Calculated properties

[DFT-LDA] tetragonal ordered GaP₀.₄As₀.₄Sb₀.₂ [No. 119]: bulk modulus K = 75 GPa
[SCAN] calcite-type ZnCO₃: computed minimum direct energy gap = 5.276 eV